Calculated properties

We ran rev-vdW-DF2 on lithium metathioborate (space group I4̄2d, No. 122) and found that its orientationally averaged effective hole mass (harmonic average) is 0.489 m₀.
We ran PBEsol+D3(BJ) on strontium zincate (space group R3̄m, No. 166) and found that its orientationally averaged effective hole mass (harmonic average) is 1.300 m₀.
When BaSr2CaTe4 (space group Cmmm) is calculated with GGA-PBEsol, the orientationally averaged effective hole mass (harmonic average) is 0.326 m₀, the VRH shear modulus G is 21.12 GPa, the VRH Young's modulus is 53.00 GPa, the highest zone-center phonon frequency of the computed cell is 176.9 cm^-1, the enthalpy of mixing ΔH_mix from the Cmmm end members Ba₃CaTe₄ and Sr₃CaTe₄ is -4.629 meV per atom and the isotropic Poisson ratio (VRH) is 0.254.
We ran DFT-LDA on ZrSiC₂ (space group P6₃mc, No. 186) and found that its orientationally averaged effective hole mass (harmonic average) is 0.184 m₀.
We ran r²SCAN on yttrium monoaluminate (space group P6₃cm, No. 185) (remark: doubtful) and found that its orientationally averaged effective hole mass (harmonic average) is 1.640 m₀.
We ran HSE06+D3(BJ) on VSc₃O₄Cl₄ (space group Fmm2, No. 42) (remark: doubtful) and found that its orientationally averaged effective hole mass (harmonic average) is 5.035 m₀.
We ran GGA-PBEsol on Tl₂MgCaCl₆ (space group R3̄, No. 148) and found that its orientationally averaged effective hole mass (harmonic average) is 1.898 m₀, its elastic stiffness constant C11 is 44.96 GPa, its elastic stiffness constant C12 is 30.77 GPa, its elastic stiffness constant C13 is 19.84 GPa and its elastic stiffness constant C33 is 36.82 GPa.
When RhGaLi₂O₄ (space group P2/m, No. 10) is calculated with N12, the orientationally averaged effective hole mass (harmonic average) is 2.080 m₀.
We ran GGA-PBEsol on In2Al4P5As (space group P3m1) and found that its orientationally averaged effective hole mass (harmonic average) is 0.294 m₀, its VRH shear modulus G is 39.13 GPa, its VRH Young's modulus is 100.4 GPa, its elastic stiffness constant C11 is 136.6 GPa and its elastic stiffness constant C12 is 50.90 GPa.
When HgHI (space group P1, No. 1) is calculated with SG4 (remark: doubtful), the orientationally averaged effective hole mass (harmonic average) is 2.040 m₀.
We ran r²SCAN on CsNaTe (space group F4̄3m, No. 216) (remark: doubtful) and found that its orientationally averaged effective hole mass (harmonic average) is 1.957 m₀.
When K3Lu3Se2S4 (space group C2/m) is calculated with r²SCAN+D3(BJ), the orientationally averaged effective hole mass (harmonic average) is 0.496 m₀ and the enthalpy of mixing ΔH_mix from the P3̄m1 end members KLuSe₂ and KLuS₂ is 4.518 meV per atom.
When Pt₃Cs₂Te₄ (space group Fmmm, No. 69) is calculated with mTASK, the orientationally averaged effective hole mass (harmonic average) is 1.001 m₀.
When MgRbAs (space group P4/nmm, No. 129) is calculated with TASK, the orientationally averaged effective hole mass (harmonic average) is 0.756 m₀.
When ZnMgLi₂As₂ (space group P4̄m2, No. 115) is calculated with GGA-PBEsol, the orientationally averaged effective hole mass (harmonic average) is 0.188 m₀, the VRH shear modulus G is 39.78 GPa, the VRH Young's modulus is 95.71 GPa, the elastic stiffness constant C11 is 109.1 GPa and the elastic stiffness constant C12 is 22.42 GPa.
When PbTi₂Sr₃O₉ (space group P3̄m1, No. 164) is calculated with GGA-PBEsol, the orientationally averaged effective hole mass (harmonic average) is 1.131 m₀.
When CdCu₂SiSeTe₃ (space group Cm, No. 8) is calculated with GGA-PBEsol (remark: doubtful: the gap is so narrow that the bands may be inverted), the orientationally averaged effective hole mass (harmonic average) is 0.128 m₀.
When CdAg₂SiSeTe₃ (space group Cm, No. 8) is calculated with r²SCAN (remark: doubtful), the orientationally averaged effective hole mass (harmonic average) is 0.245 m₀.
When InLaF₆ (space group R3̄, No. 148) is calculated with MGGAC (remark: doubtful), the orientationally averaged effective hole mass (harmonic average) is 1.516 m₀.
We ran GGA-PBEsol on Zr₄Pt₄PbGeSn₂ (space group Cm, No. 8) and found that its orientationally averaged effective hole mass (harmonic average) is 0.415 m₀, its VRH shear modulus G is 65.00 GPa, its VRH Young's modulus is 169.9 GPa, its highest zone-center phonon frequency of the computed cell is 230.3 cm^-1, its enthalpy of mixing ΔH_mix from the R3m end members Zr₂Pt₂GeSn and Zr₂Pt₂PbSn is 3.020 meV per atom and its isotropic Poisson ratio (VRH) is 0.307.
We ran r²SCAN on VTlOBr₃Cl (space group P1, No. 1) and found that its orientationally averaged effective hole mass (harmonic average) is 0.573 m₀.
We ran HSE06+D3(BJ) on ordered CdBr₀.₂₅Cl₁.₇₅ (space group Pm, No. 6) (remark: doubtful) and found that its orientationally averaged effective hole mass (harmonic average) is 1.237 m₀.
When BeCdSn2As4 (space group I-42m) is calculated with r²SCAN, the orientationally averaged effective hole mass (harmonic average) is 0.081 m₀.
When InMg₂NaSe₃S (space group Cm, No. 8) is calculated with r²SCAN (remark: doubtful), the orientationally averaged effective hole mass (harmonic average) is 0.722 m₀.
When VBiSrBaO₆ (space group R3, No. 146) is calculated with DFT-LDA, the orientationally averaged effective hole mass (harmonic average) is 0.687 m₀.
We ran HISS on Mg₄STeSe₂ (space group Amm2, No. 38) and found that its orientationally averaged effective hole mass (harmonic average) is 0.496 m₀, its VRH shear modulus G is 17.68 GPa, its VRH Young's modulus is 47.32 GPa, its highest zone-center phonon frequency of the computed cell is 325.0 cm^-1, its enthalpy of mixing ΔH_mix from the Amm2 end members Mg₄STe₃ and Mg₄SSe₃ is 18.12 meV per atom and its isotropic Poisson ratio (VRH) is 0.338.
We ran DFT-LDA on CdAg₂SiS₄ (space group I4̄2m, No. 121) and found that its orientationally averaged effective hole mass (harmonic average) is 0.846 m₀.
When Mg5ZnSe2Te4 (space group P3m1) is calculated with GGA-PBEsol, the orientationally averaged effective hole mass (harmonic average) is 0.388 m₀, the VRH shear modulus G is 14.09 GPa, the VRH Young's modulus is 37.94 GPa, the elastic stiffness constant C11 is 64.08 GPa and the elastic stiffness constant C12 is 31.01 GPa.
We ran DFT-LDA on Zn₂HgMgTe₄ (space group R3m, No. 160) and found that its orientationally averaged effective hole mass (harmonic average) is 0.174 m₀.
When Ag2CdSnS2Se2 (space group C2) is calculated with HISS, the orientationally averaged effective hole mass (harmonic average) is 0.400 m₀.
When BeKP (space group P6̄m2, No. 187) is calculated with HSE (remark: doubtful), the orientationally averaged effective hole mass (harmonic average) is 0.437 m₀.
When half-Heusler PdZrGe is calculated with DFT-LDA, the orientationally averaged effective hole mass (harmonic average) is 0.526 m₀, the VRH shear modulus G is 62.00 GPa, the VRH Young's modulus is 164.0 GPa, the elastic stiffness constant C11 is 213.0 GPa and the elastic stiffness constant C12 is 125.0 GPa.